Calculated properties

A surface Ru atom (bonded to H and 9 Ru; level with the adsorbate-free surface's top heavy atom; one of 4 alike) beside reacted Ru(EtCp)2 (split into C14H16Ru (on Ru) and 2 × H (on Ru)) on bare Ru(0001) surface (coverage 0.99 per nm²) was studied in r²SCAN ΔSCF on r²SCAN+rVV10 geometries (remark: its lab check passed, but had no case like this; other products may be lower), where its Ru 3d5/2 binding energy (referenced to the Fermi level, calibrated to one measured line) equals 279.64 eV, its Ru 3d5/2 BE shift from the substrate signal equals -0.35 eV, its initial-state Ru 3d5/2 chemical shift referenced to the substrate signal equals -0.29 eV and its final-state contribution to the Ru 3d5/2 core-level shift relative to the substrate peak equals -0.06 eV.

A surface Ru atom (bonded to 6 Al and 4 Ru, and to Si of the adsorbate; level with the adsorbate-free surface's top heavy atom) beside reacted SiCl4 (split into Cl2Si (on Ru) and 2 × Cl (on Al and Ru)) on bare RuAl(110) (coverage 1.00 per nm²) was studied in RPBE ΔSCF on r²SCAN+rVV10 geometries (remark: its lab check passed, but had no case like this; its calibration, in a metal, may not carry over; other products may be lower), where its Ru 3d5/2 binding energy (referenced to the Fermi level, calibrated to one measured line) equals 279.06 eV.